DFT results

formula & space group & case & method & remark & result \\
\hline
HfTiVN3 & P3m1 & - & DFT (PBE) & doubtful & density of states N(E) averaged over approximately E$_F$ ± 0.2 eV 0.508 states/eV per atom \\
hcp Rh & P63/mmc & at 4.5 GPa & DFT (r2SCAN) & - & density of states N(E) averaged over approximately E$_F$ ± 0.2 eV 1.592 states/eV per atom; ⟨v$_F$⟩ 3.981 10⁵ m/s \\
WC-type vanadium(IV) carbide & - & -2% isotropic strain within the (0001) plane & WC & - & density of states N(E) averaged over approximately E$_F$ ± 0.2 eV 0.801 states/eV per atom; ⟨v$_F$⟩ 2.755 10⁵ m/s; spin polarization near E$_F$ -17.23 %; largest local spin magnetic moment μ$_{spin}$ 0.523 μB; total energy per atom referenced to zero strain 13.17 meV atom⁻¹; average in-plane stress (σ$_{xx}$ + σ$_{yy}$)/2 (tensile > 0) -11.97 GPa \\
WVO$_4$ & Cmmm & +2% isotropic strain within the (001) plane & PBEsol+SOC & - & density of states N(E) averaged over approximately E$_F$ ± 0.2 eV 0.527 states/eV per atom \\